Calculated properties

PBEsol on HSE06 geometries gives a substitutional N impurity at the O site in HfO$_{2}$ [Pca2$_{1}$] (charge +2, spin 1/2, on the O site with 3 Hf at a mean 2.10 Å, about C1 symmetry, nucleus: Hf with 6 O at 2.05 to 2.20 Å and 1 N at 2.20 Å, 2.2 Å from the atom with the most spin) (remark: the electron may be partly the host's own; the isotropic part lacks core polarization) an A$_{iso}$(¹⁷⁷Hf) of -11.5 MHz and a ¹⁷⁷Hf anisotropic hyperfine parameter b (A∥ = a + 2b) of -0.12 MHz.